Simulation summary

wurtzite AlN (space group P6$_3$mc), H hopping between interstitial positions, path: the lowest for long-range travel within one plane, charge +1 by r2SCAN (remark: not checked against measurements) => activation energy for migration 0.88 eV
monoclinic HfO$_2$ (space group P2$_1$/c), Mo hopping between interstitial positions, path: the lowest for long-range travel along one line, charge +2 by HSE06 (remark: not checked against measurements) => activation energy for migration 2.81 eV
Ru2Al3 (space group I4/mmm), Ru on Al's site paired with one Al vacancy by PBEsol (remark: the same calculation in r2SCAN missed its lab check on diffusion in compounds; its lowest form is Ru vacancy plus 2 × Ru on Al's site; uses lower magnetic states in which it wasn't relaxed) => basal-plane migration energy 1.18 eV, activation energy for diffusion in the basal plane (formation + migration), stoichiometric crystal at 300 °C 4.50 eV, migration energy in the basal plane, referenced to the lowest-energy metastable state on the migration path 0.83 eV, saddle-point energy relative to the unreconstructed defect, in the basal plane 0.77 eV
4H-SiC, migration of the $\mathrm{P_{Si}}$–$\mathrm{V_{Si}}$ pair, path: the lowest for long-range travel within one plane, charge +1 by HSE06 (remark: a change of spin could lower the barrier; not checked against measurements) => activation energy for migration 6.28 eV
β-Ga$_2$O$_3$, migration of the $\mathrm{Sc_{Ga}}$–$\mathrm{V_{Ga}}$ pair, path: the lowest for long-range travel along one line, charge -3 by HSE06 (remark: depends on the cell's size; not checked against measurements) => activation energy for migration 1.97 eV
cubic Al$_3$Lu (space group Pm-3m), Al vacancy by RPBE (remark: the same calculation in r2SCAN missed its lab check on diffusion in compounds) => activation energy for migration 0.76 eV, Q (formation plus migration), stoichiometric crystal at 300 °C 1.88 eV
trigonal Ta$_2$N (space group P-31m), W hopping between interstitial positions by HSE06 on r2SCAN geometries (remark: not checked against measurements; a lower, disordered structure isn't counted; a hybrid on so coarse a k-mesh is unreliable in a metal) => migration barrier within the (001) plane 1.14 eV
OsSi (space group Pm-3m), interstitial Os by r2SCAN (remark: this method missed its lab check on diffusion in compounds; a lower path may exist; uses lower magnetic states in which it wasn't relaxed) => activation energy for migration 0.80 eV, Q (formation plus migration), stoichiometric crystal at 300 °C 9.75 eV
hexagonal MoP (space group P-6m2), Al hopping between interstitial positions by optB86b-vdW on r2SCAN geometries (remark: not checked against measurements) => migration barrier within the (001) plane 1.24 eV, barrier to long-range 3D migration 1.29 eV, dissolution energy of Al at the rate-limiting saddle point (reference: bulk aluminum) 5.83 eV
orthorhombic NiSi (space group Pnma), Ge hopping between interstitial positions, lattice constants ordered as b < a < c by RPBE on r2SCAN geometries (remark: not checked against measurements) => energy barrier for migration parallel to [010] 1.49 eV, barrier to long-range 3D migration 1.72 eV, dissolution energy of Ge at the rate-limiting saddle point (reference: bulk germanium) 4.72 eV, relative energy of the true interstitial configuration, referenced to the most stable configuration with the atom on a host site 1.30 eV, activation energy for migration as a true interstitial, with no stop on a host atom's site 0.43 eV
zincite (ZnO), migration of the $\mathrm{Ti_{Zn}}$–$\mathrm{V_{Zn}}$ pair, path: the lowest for long-range travel within one plane, charge 0 by r2SCAN (remark: not checked against measurements) => activation energy for migration 1.48 eV
cubic RuTi (space group Pm-3m), Cu diffusion via vacancies, Ti-site substitutional–vacancy pair, vacancy also on the Ti site by PBEsol on r2SCAN geometries (remark: not checked against measurements; an upper bound; activation energies built on it missed their lab check) => barrier to long-range 3D migration 2.68 eV, energy of the highest solute–vacancy exchange transition state above the lowest-energy solute–vacancy pair 2.13 eV
rhodium adatom on the (100) face of fcc rhodium, extended 175-site supercell, bulk-truncated surface by RPBE (remark: the same calculation in r2SCAN missed its lab check) => hopping barrier 0.87 eV
trigonal W$_2$C (space group P-31m), Al hopping between interstitial positions by PBEsol on r2SCAN geometries (remark: not checked against measurements) => migration barrier within the (001) plane 1.09 eV, barrier to long-range 3D migration 2.43 eV, dissolution energy of Al at the rate-limiting saddle point (reference: bulk aluminum) 5.72 eV
diffusion of the O vacancy in bulk rock-salt MgO, q = 0 e by HSE06 (remark: not checked against measurements; not relaxed in its magnetic state) => diffusion barrier 4.75 eV
Cu monovacancy on the mixed Al–Cu termination of C2/m CuAl(100), ideal bulk cut, most stable termination, unit cell with β = 125° by RPBE (remark: the same calculation in r2SCAN missed its lab check on pure metals' adatoms; this ideal face wouldn't be stable in equilibrium) => E$_{m∥}$, migration barrier in the [0-10] direction 0.86 eV
Y vacancy on Al-terminated D019 Al3Y(10-11), bulk-truncated surface, most stable termination by r2SCAN (remark: this method missed its lab check on pure metals' adatoms; its lowest form is Al vacancy plus Al on Y's site; a lower path may exist; may not be converged with the cell's size; this ideal face wouldn't be stable in equilibrium) => E$_{m∥}$, migration barrier in the [010] direction 3.00 eV, diffusion activation energy parallel to [010], including the defect formation energy, for the stoichiometric crystal at 300 °C 3.40 eV, saddle-point energy for migration along [010] relative to the path's lowest metastable state 2.59 eV
tetragonal W$_2$N (space group I4$_1$/amd), Al hopping between interstitial positions by PBEsol on r2SCAN geometries (remark: not checked against measurements; the host's order may not be its lowest; a lower, wholly distorted structure isn't counted) => barrier to long-range 3D migration 1.05 eV, dissolution energy of Al at the rate-limiting saddle point (reference: bulk aluminum) 7.44 eV, relative energy of the true interstitial configuration, referenced to the most stable configuration with the atom on a host site 0.07 eV, activation energy for migration as a true interstitial, with no stop on a host atom's site 0.98 eV
hexagonal TaSi$_2$ (space group P6$_2$22), Co hopping between interstitial positions by PBEsol on r2SCAN geometries (remark: not checked against measurements) => energy barrier for migration parallel to [100] 2.69 eV, barrier to long-range 3D migration 2.81 eV, dissolution energy of Co at the rate-limiting saddle point (reference: bulk cobalt) 3.74 eV
tetragonal TiTaN$_2$ (space group I4$_1$/amd), Ni hopping between interstitial positions, alloy with ordered site occupancies by HSE06 on r2SCAN geometries (remark: not checked against measurements; a hybrid on so coarse a k-mesh is unreliable in a metal) => energy barrier for migration parallel to [100] 0.95 eV
bixbyite In$_2$O$_3$ (space group Ia-3), He hopping between interstitial positions, path: the lowest for long-range travel, charge 0 by r2SCAN (remark: not checked against measurements) => activation energy for migration 0.96 eV, pressure derivative of the migration barrier, dE_m/dP 2.5 Å³, rate of change of the diffusion barrier with equibiaxial tensile strain in the (001) plane, lowest value over orientations -40 meV/%, strain derivative of the migration barrier for biaxial strain in the (001) plane (tensile positive), maximum over orientations -12 meV/%, minimum strain derivative of the migration barrier over orientations, uniaxial stress along [110] (tensile strain positive) -36 meV/%, (∂E$_m$/∂ε)_max over orientations, uniaxial stress along [110], tension positive 15 meV/%
vacant surface lattice site on (331)-oriented fcc Ir, extended 180-site supercell, bulk-truncated surface by r2SCAN (remark: this method missed its lab check on pure metals' adatoms) => E$_{m∥}$, migration barrier in the [-110] direction 1.77 eV, E$_{m⊥}$, migration barrier perpendicular to the [-110] direction 1.99 eV
adsorbed Zr atom on Zr-terminated Zr$_2$Si(110) (CuAl$_2$ structure), bulk-truncated surface, most stable termination by PBEsol (remark: the same calculation in r2SCAN missed its lab check on pure metals' adatoms; this ideal face wouldn't be stable in equilibrium) => E$_{m∥}$, migration barrier in the [001] direction 1.04 eV, diffusion activation energy parallel to [001], including the defect formation energy, for the stoichiometric crystal at 300 °C 2.05 eV, E$_{m⊥}$, migration barrier perpendicular to the [001] direction 1.04 eV, total activation energy of diffusion (E$_{form}$ + E$_{mig}$), direction perpendicular to [001], stoichiometric crystal at 300 °C 2.05 eV
hexagonal WC (space group P-6m2), Mn diffusion via vacancies, W-site substitutional–vacancy pair, vacancy also on the W site by RPBE on r2SCAN geometries (remark: not checked against measurements; activation energies built on it missed their lab check) => migration barrier within the (001) plane 3.65 eV, upper bound on the 3D migration barrier 4.03 eV, energy of the highest solute–vacancy exchange transition state above the lowest-energy solute–vacancy pair 2.72 eV
diffusion of the pair of substitutional Al and a vacancy on Ti sites along the Σ13 (510)[001] symmetric tilt grain boundary in rock-salt TiN by r2SCAN (remark: not checked against measurements) => barrier height for diffusive migration along [001] 3.43 eV, barrier height for diffusive migration along [1-50] 3.73 eV, minimum migration barrier over directions, relative to the bulk value -0.39 eV, migration barrier in the easiest direction minus the bulk's, plus the segregation energy -0.98 eV
migration of the Al self-interstitial along the Σ5 (210)[001] STGB in CsCl-type NiAl by r2SCAN (remark: not checked against measurements) => barrier height for diffusive migration along [001] 0.92 eV
single Al vacancy at the Al-terminated OsAl(100) surface (CsCl type), bulk-truncated surface, most stable termination by PBEsol (remark: the same calculation in r2SCAN missed its lab check on pure metals' adatoms) => hopping barrier 1.40 eV, E$_a$ of diffusion, formation energy included, stoichiometric crystal at 300 °C 2.55 eV
diffusion of the Co self-interstitial along the coincidence interface of B20 CoSi(001) with bcc Ta(110), near-coincidence match 6:15, rotated through 1°, Ta layer strained in plane by 2.7% and -3.2% by r2SCAN (remark: this method missed its lab check; an idealized interface; a path might leave an antisite behind; the host has moments that may be an artifact; not relaxed in its magnetic state; the interface was relaxed in a higher electronic state) => barrier height for diffusive migration along [100] 2.72 eV, barrier height for diffusive migration along [010] 2.93 eV, minimum migration barrier over directions, relative to the bulk value 1.33 eV, migration barrier in the easiest direction minus the bulk's, plus the segregation energy -2.86 eV
fluorite-type CoSi2 (space group Fm-3m), Ga migration by the vacancy mechanism, path: the lowest for long-range travel, on Co's site, paired with a vacancy of Co by RPBE (remark: not checked against measurements) => activation energy for migration 2.92 eV, pressure derivative of the migration barrier, dE_m/dP 7.8 Å³, rate of change of the diffusion barrier with equibiaxial tensile strain in the (001) plane, lowest value over orientations -123 meV/%, strain derivative of the migration barrier for biaxial strain in the (001) plane (tensile positive), maximum over orientations -11 meV/%, minimum strain derivative of the migration barrier over orientations, uniaxial stress along [100] (tensile strain positive) -51 meV/%, (∂E$_m$/∂ε)_max over orientations, uniaxial stress along [100], tension positive 18 meV/%
diffusion of the B interstitial or interstitialcy in bulk diamond-cubic Si, q = 0 e by DD-PBE0 (remark: not checked against measurements; its electronic state is unsure) => diffusion barrier 0.39 eV
Mo2N (space group I41/amd), Mn migration by the interstitial mechanism by optB86b-vdW on r2SCAN geometries (remark: not checked against measurements; the host's order may not be its lowest; the perfect host can distort, which makes this less sure; a lower, rearranged form of the interstitial may be missing; a lower path may be missing) => barrier to long-range 3D migration 0.51 eV, dissolution energy of Mn at the rate-limiting saddle point (reference: bulk manganese) 4.28 eV
the Si vacancy on Si/W-terminated W5Si3-type W5Si3(101), ideal cut by RPBE (remark: the same calculation in r2SCAN missed its lab check on pure metals' adatoms; its lowest form is W vacancy plus W on Si's site; uses lower magnetic states in which it wasn't relaxed; another, rearranged cut of this plane is lower; this ideal face wouldn't be stable in equilibrium) => E$_{m∥}$, migration barrier in the [-1-11] direction 1.72 eV, diffusion activation energy parallel to [-1-11], including the defect formation energy, for the stoichiometric crystal at 300 °C 3.52 eV, saddle-point energy for hopping along [-1-11], referenced to the unreconstructed defect 1.72 eV, E$_{m⊥}$, migration barrier perpendicular to the [-1-11] direction 1.78 eV, total activation energy of diffusion (E$_{form}$ + E$_{mig}$), direction perpendicular to [-1-11], stoichiometric crystal at 300 °C 3.58 eV, migration barrier across [-1-11] relative to the lowest metastable state on the path 1.78 eV